Calculated properties

Compound & Case & Functional & Remark & Result \\
\hline
Cu$_2$O(100) slab with 5.6 bridge-bonded OH per nm² (native Cu oxide model) & reaction O-H* + MoCl5 → O-MoCl4* + HCl at a full inhibitor layer of ethanol (bound by EtOH + OH* → C2H5O* + H2O; 5.6 per nm²), less one molecule per cell,, 1.43 nm² cell & optB88-vdW//r2SCAN+rVV10 & not checked against measurements; the separated products may be too high & reaction energy from the separated reactants to the separated products -0.89 eV \\
OH* + * → H* + O* on Mo(321), with * a surface site & - & rev-vdW-DF2 & not checked against measurements & ΔE$_r$ (each adsorbed species calculated separately) -0.78 eV \\
elementary step TiH(NH)F* → TiH(NH)* + F* at the N/Ti-terminated (100) surface of TiN & - & r2SCAN+rVV10//rev-vdW-DF2 & this method puts whole depositions too far uphill & ΔE$_r$ (each adsorbed species calculated separately) 1.21 eV \\
Si(100)-(2×1), with one H on each dimer atom & reaction [C4H9O3P]H* + MoCl5 → [C4H9O3P]MoCl4* + HCl at a full inhibitor layer of butylphosphonic acid (bound by BuPO3H2 + H* → PC4H10O3* + H2; 5.1 per nm²), 1.18 nm² cell & rev-vdW-DF2//r2SCAN+rVV10 & not checked against measurements; a chelated product may be lower; the separated products may be too high & reaction energy from the separated reactants to the separated products 1.87 eV \\
dissociation of adsorbed H$_2$ into 2 adsorbed H atoms on Ru(0001) at a H precoverage of 7.9 nm⁻² & 1.02 nm² cell & r2SCAN+rVV10//rev-vdW-DF2 & not checked against measurements & ΔE$_r$ (each adsorbed species calculated separately) -0.71 eV \\
non-crystalline SiO$_2$ with 1 mol of OH per 6 mol of Si (simulation cell Si$_{36}$O$_{75}$H$_6$) & reaction Si-O + H2O → Si-OH + H-O of one molecule with one Si-O bond, lowest found in a search over such bonds & rev-vdW-DF2 on r2SCAN+rVV10 geometries & the same calculation in r2SCAN+rVV10 missed its lab check on reaction energies; the glass is a bond-switching model & product-state energy with the free molecule plus empty glass as the zero of energy (negative = more stable) -0.77 eV \\
HN(CH$_3$)$_2$* → N(CH$_3$)$_2$* + H* on Si-terminated HfSi(210) (b < c < a) & - & RPBE//rev-vdW-DF2 & not checked against measurements & ΔE$_r$ (each adsorbed species calculated separately) 0.47 eV \\
clean Co(0001) & reaction [C5H14NSi]* + MoO2Cl2 → Cl* + [C5H14NSi]MoO2Cl* at a full inhibitor layer of (dimethylamino)trimethylsilane (bound by SiMe3(NMe2) → SiC5H14N* + ½ H2; 2.0 per nm²), 1.47 nm² cell & optB88-vdW//r2SCAN+rVV10 & not checked against measurements; other bonds change too & final-state energy with products adsorbed, relative to reactants at infinite separation -2.98 eV \\
reaction B2* → 2 B* on Ni-terminated δ-Ni2Si(100) (axes b < a < c) & - & RPBE//rev-vdW-DF2 & not checked against measurements & ΔE$_r$ (each adsorbed species calculated separately) 0.13 eV \\
reaction Sc(Me-amd)(Cp)* → Sc(Me-amd)* + (Cp)* on Al/Sc-terminated Al3Sc(111) & Me-amd: N,N'-dimethylacetamidinate & optB88-vdW//rev-vdW-DF2 & this method puts whole depositions too far uphill & ΔE$_r$ (each adsorbed species calculated separately) 0.89 eV \\
H-terminated Si(001)-(2×1) & reaction H* + H* → H2(g) (recombinative desorption) at the two atoms of one dimer (Si-H and Ge-H), 2.36 nm² cell & r2SCAN+rVV10 & not checked against measurements; other bonds change too; the surface rearranged as it relaxed & ΔE$_{rxn}$ (separated products) 1.84 eV; surface reaction energy excluding product desorption 1.79 eV; energy required to desorb the gaseous product 0.05 eV \\
methylated a-SiO$_2$ representing SiOCH, with surface densities of 2.8 nm⁻² for Si-CH$_3$ and 1.4 nm⁻² for OH & reaction [C2H3O2]* + Ru(PhEt)(Et-chd) → [C2H3O2]Ru(PhEt)* + Et-chd (Ru(PhEt)(Et-chd) = (1-ethyl-1,4-cyclohexadiene)(ethylbenzene)ruthenium) at a full inhibitor layer of acetic acid (bound by AcOH + OH* → C2H3O2* + H2O; 0.7 per nm²), 1.45 nm² cell & r2SCAN+rVV10 & not checked against measurements; one patch of a glass that a learned potential made; the slab may have a lower form & reaction energy from the separated reactants to the separated products 2.64 eV \\
the reaction Ta((CH3)3CNH2)N* → TaN* + (CH3)3CNH2* on N-terminated ε-TaN(10-11) & - & r2SCAN+rVV10//rev-vdW-DF2 & this method puts whole depositions too far uphill & ΔE$_r$ (each adsorbed species calculated separately) -0.11 eV \\
decomposition CH$_2$NH$_2$* → CH$_2$NH* + H* over Al-terminated γ-TiAl(110) & - & rev-vdW-DF2 & not checked against measurements & ΔE$_r$ (each adsorbed species calculated separately) -0.41 eV \\
reaction TiF* + H* → Ti* + HF* on Si-terminated C54-TiSi2(111) & - & optB88-vdW//rev-vdW-DF2 & this method puts whole depositions too far uphill & ΔE$_r$ (each adsorbed species calculated separately) 2.25 eV \\
amorphous HfO$_2$ with 6.7 OH/nm² & reaction [C4H9S]* + MoO2Cl2 → Cl* + [C4H9S]MoO2Cl at a full inhibitor layer of butanethiol (bound by BuSH + OH* → C4H9S* + H2O; 3.3 per nm²), 1.19 nm² cell & rev-vdW-DF2//r2SCAN+rVV10 & not checked against measurements; in the adsorbed product the ligand only bridges to the surface; one patch of a glass that a learned potential made & final-state energy with products adsorbed, relative to reactants at infinite separation -0.50 eV \\